Simulation summary

Task: estimate the transition-state theory on HSE06-D3(BJ)//r2SCAN+rVV10 with a ωB97M-V cluster correction result for the reaction O-Si(NMe2)3* + H2O → O-Si(NMe2)2(OH)* + HNMe2 (co-reactant's ligand exchange; following O-H* + Si(NMe2)4 → O-Si(NMe2)3* + HNMe2; the grafted Si is bonded to one O of the surface) on α-cristobalite SiO₂(101) at a hydroxyl coverage of 4.9 nm⁻² (one OH per silanol Si) (computational cell spanning 1.63 nm^2) (remark: r2SCAN+rVV10 missed its lab check on barriers).
Answer: decadic logarithm of the unimolecular rate constant (s⁻¹) for reaction of the adsorbed complex at 300 °C 0.4 and decadic logarithm of the unimolecular rate constant (s⁻¹) for reaction of the adsorbed complex at 400 °C 2.1